DFT results

Compound & Space group & Case & Functional & Energy of formation [eV/atom] \\
\hline
Na2PdH4 & I4/mmm & - & DFT-r2SCAN & -0.32 \\
ZrSeTe & P3m1 & 2D sheet, 1 ML & PBE+D3(BJ) & -0.99 \\